| Crystal | Symmetry | Case | Functional | Remark | Surface energy per unit area [J m-2] |
|---|---|---|---|---|---|
| Sr2PtSn6 | P-3m1 | (0001) surface, 18.0 Å film | PET-MAD-S 1.6 (machine-learned potential) | doubtful: the cells may differ in a second way, such as a distortion that only some of them made, so their differences needn't come from the stated change | 0.60 |
| Sr2Rh3Sb4(001) slab | Fmmm | t_film = 19.9 Å | DFT (PBEsol) | - | 0.27 |
| NbRhAu(110) slab | I4mm | t_film = 4.7 Å | WC | doubtful: it includes the strain energy of another functional's geometry | 1.68 |
| cubic Rb3Bi | Fm-3m | (110) surface, 15.8 Å film | r2SCAN meta-GGA | - | 0.24 |
| ZrTiPd(100) slab | P4/nmm | t_film = 7.9 Å | r2SCAN meta-GGA | - | 2.06 |
| SrCuSb(11-20) slab | P63/mmc | t_film = 6.7 Å | PET-OMat-S (machine-learned potential) | - | 0.75 |
| Ge2Te3(11-20) slab | R-3m | t_film = 6.1 Å | mBEEF | doubtful: it includes the strain energy of another functional's geometry | 0.29 |
| CsNa2F3(010) slab | Immm | t_film = 9.1 Å | SevenNet-l3i5 (machine-learned potential) | - | 0.27 |
| In4GaAs3Sb2(010) slab | Cm | t_film = 8.7 Å | DFT (PBEsol) | - | 0.46 |
| Rb2PdSSe(100) slab | Cmc21 | t_film = 3.7 Å | HISS | doubtful: it includes the strain energy of another functional's geometry | 0.46 |
| caesium tetrachloroaluminate(100) slab | Pnma | t_film = 17.5 Å | DFT (PBEsol) | - | 0.09 |
| FeZn2 | I41/amd | (001) surface, 16.3 Å film | HSE06 hybrid DFT | doubtful: it includes the strain energy of another functional's geometry | 1.53 |
| Ti2Ge(001) slab | I4/mmm | t_film = 14.3 Å | PET-OMat-S (machine-learned potential) | - | 1.38 |
| V3Mo3Si2(10-10) slab | R32 | t_film = 9.7 Å | DFT (PBEsol) | - | 3.13 |
| Au4Ag3(001) slab | Immm | t_film = 10.0 Å | PET-OMAD-S (machine-learned potential) | - | 1.27 |
| U2Ru2Sn(100) slab | P4/mbm | t_film = 7.5 Å | r2SCAN+SOC | doubtful: it includes the strain energy of another functional's geometry | 1.74 |